Formula, Symmetry, Case, Method, Remark, Result
Si2H6 adsorbed on Ni/Si-terminated NiSi(111) precovered with 1.9 acac per nm², -, "1.54 nm² cell, acac: acetylacetonate", rev-vdW-DF2, -, largest Si-H bond length inside the adsorbate 1.50 Å; length of the Si–Si bond in the adsorbed state 2.35 Å
atomic Br adsorbed on Mo/N-terminated β-Mo2N(001), -, -, optB88-vdW//rev-vdW-DF2, the same calculation in rev-vdW-DF2 missed its lab check, "surface binding energy of the adsorbate, E_b (negative if bound) -3.96 eV; energy of formation from HBr(g) and H2(g) -2.33 eV"
HF2⁻-induced Si–O bond scission in Si(CH3)(OH)2–OH (low-k OSG cluster model) in aqueous solution, -, "extra explicit waters: 3, etchant: 1 M, mechanism: associative", ωB97M-V/C-PCM//B3LYP-D4, this method missed its lab check, "G_rel of the 3rd TS (Si-O bond-breaking step, T = 25 °C, zero at isolated reactants) 39.8 kJ mol⁻¹; product-complex free energy at 25 °C, referenced to the free reactants 2.6 kJ mol⁻¹"
4H-silicon carbide, P63mc, "Ir at an interstitial site (Ir_i), spin magnetic moments of 1 and 0 μB in charge states 0 and -1, respectively", DD-r2SCAN + one-dimensional multiphonon theory with HSE06 coupling, "such values missed their lab check badly, and real capture can be far faster", "direct multiphonon electron capture cross-section at 300 K, charge state 0 2.4e-18 cm²"
loss of H⁺ from the neutral complex [VOF3(HF)(H2O)] to give [VOF4(H2O)]⁻ in water, -, -, PBE0-D3(BJ)/SMD//B3LYP-D4 with no outer waters and a literature proton hydration energy, the same calculation in ωB97M-V/SMD missed its lab check; the method's mean absolute error on like measurements is 4.1 log units, acid ionization constant (pK_a) at 25 °C -8.5
Mg-substituted polar orthorhombic ZrO2 with Mg on 6.25% of cation sites and 3.12% of the O sites vacant to compensate it, -, "ε_biax = +2%, (001) film, one Zr30Mg2O62 SQS, monodomain, axes: 1 long, 3 along P (P = 0 in fluorite)", DFT (r2SCAN), not checked against measurements; the polar phase is strongly distorted, elastic tensor component C44 58 GPa; elastic tensor component C55 35 GPa; elastic tensor component C66 66 GPa
the aqueous cleavage of the Ge-Ge bond of GeHF2-GeH3 (a cluster model of germanium) by HF2⁻, -, "3 further explicit waters, etchant at 1 mol/L, associative path", r2SCAN-D4/SMD//B3LYP-D4, "this method missed its lab check; in ωB97M-V/SMD it lies below a neighboring minimum, so is no barrier from that side", relative free energy ΔG of transition state 2 (Ge–F bond making accompanied by 2 H transfers) at 25 °C with the separated reactants taken as zero 42.3 kJ mol⁻¹
"aqueous Si(OH)3-OPO(OH)2 + HF2⁻ reaction (Si–O cleavage, cluster model of phosphosilicate glass)", -, "extra explicit waters: 3, etchant: 1 M, mechanism: associative", r2SCAN-D4/SMD//B3LYP-D4, this method missed its lab check, "relative Gibbs energy of the pre-reactive complex (25 °C, separated reactants as zero) -44.0 kJ mol⁻¹; ΔG_TS1 vs. isolated reactants (Si–F bond making plus 2 H transfers, T = 25 °C) -10.7 kJ mol⁻¹; ΔG(INT) vs. separated reactants (adduct, 25 °C) -44.6 kJ mol⁻¹; ΔG‡(TS2) with respect to the separated reactants for Si–O bond scission at 25 °C -27.0 kJ mol⁻¹; product-complex free energy at 25 °C, referenced to the free reactants -53.4 kJ mol⁻¹"
baddeleyite (zirconia), -, "O-site S (SO), at the 4e position, surrounded by 3 zirconium and 1 oxygen atoms averaging 2.21 Å away", hybrid DFT (HSE06), -, "r_min(S–O), charge state q = +6 1.51 Å; displacement of S from the lattice site in charge state +6 1.34 Å; r_min(S–O), charge state q = +4 1.57 Å; displacement of S from the lattice site in charge state +4 1.01 Å; r_min(S–O), charge state q = +2 1.69 Å; displacement of S from the lattice site in charge state +2 1.40 Å"
SiGe (F-43m) with Sb replacing 0.926% of the Si atoms (2.2×10²⁰ cm⁻³), -, "ordered-alloy model without spin-orbit coupling, periodic arrangement of neutral dopant atoms, undoped bulk r2SCAN cell dimensions", TASK on r2SCAN geometries, not checked against measurements, impurity scattering potential for electrons (rms matrix element times cell volume) at q = 0.38 Å⁻¹ and 0.00 eV from the conduction band edge 12 eV Å³
amorphous In2O3, -, "O atom (bonded to 4 In; 3.70 Å from the defect) at an O vacancy holding one H (charge +1; as H on metal; the missing O was bonded to 4 In; nearest metals In at 2.0 Å, In at 2.1 Å, In at 2.4 Å, In at 2.4 Å and In at 3.7 Å)", DFT (r2SCAN), such values missed their lab check; a learned potential made the glass, ¹⁷O QCC (C_Q) 3.42 MHz; asymmetry parameter of the nuclear quadrupole interaction 0.21
the gas-phase dissociation Mo(iPrCp)H2⁺ (rearranged) → MoH2 + iPrCp⁺ (rearranged), -, -, ωB97M-V//ωB97X-D3(BJ), not checked against measurements, ΔE of dissociation at 0 K 4.23 eV
"Ge(100)(2×1)-Br, one Br atop each dimer atom", -, "etch step (*Ge)2(*GeBr)GeBr → the surface without it + GeBr2(g) (GeBr2 leaving, with its neighbour's Br), surface area of 1.28 nm² per cell", rev-vdW-DF2//r2SCAN+rVV10, r2SCAN+rVV10 missed its lab check on desorption; for the first to leave a perfect terrace, ΔE_rxn (to separated products) 2.75 eV; energy change on desorption of the gaseous product 0.78 eV
amorphous SiO2 with 4.1 OH/nm², -, "reaction O-H* + Ru(acac)2(CO)2 → O-Ru(acac)(CO)2* + Hacac (Ru(acac)2(CO)2 = bis(acetylacetonato)dicarbonylruthenium) at a full inhibitor layer of bis(dimethylamino)dimethylsilane (bound by SiMe2(NMe2)2 + H* → SiC4H12N* + C2H7N; 2.1 per nm²), lateral cell area 1.45 nm², under 10 Pa of gas", transition-state theory on HSE06-D3(BJ)//r2SCAN+rVV10, "not checked against measurements; a structure isn't fully relaxed; from a constrained structure, not a true saddle; one patch of a glass that a learned potential made; the slab has a lower form; the top may be a constrained point on the way into the layer; with estimated vibrations", "log10 of the surface reaction rate constant relative to the adsorbed state, k in s⁻¹, T = 250 °C -13.5"
gas-phase electron-impact dissociative ionization e + CF2Br → CFBr⁺ + F + 2e, -, -, B2GP-PLYP-D3(BJ)//ωB97X-D3(BJ), not checked against measurements, thermodynamic threshold (T = 0 K) 13.76 eV
magnesium oxide, Fm-3m, fully relaxed (110)[001] shear deformation, DFT (r2SCAN), -, "lowest phonon frequency at 21% shear strain (small-supercell wavevectors, translational modes excluded, negative if imaginary) 5.95 THz; lowest phonon frequency at 28% shear strain (small-supercell wavevectors, translational modes excluded, negative if imaginary) 3.91 THz"